Co2Ni3Al5 (Cmmm), neutral Al-on-Ni antisite (site 1 of 2), 40-atom cell, from the pure elements by PBE (remark: doubtful: it includes the strain energy of another functional's geometry) => formation energy 1.8 eV
GeSi5N8 (I-4, no. 82), neutral Si vacancy (site 1 of 2), 28-atom cell, from the pure elements by PBE => formation energy 10.1 eV
ScAlN2 (P4/mmm, no. 123), neutral Al vacancy, 32-atom cell, from the pure elements by PBEsol => formation energy 6.4 eV
AlAs, neutral As vacancy, 32-atom cell, Al-rich by PBE => formation energy 3.2 eV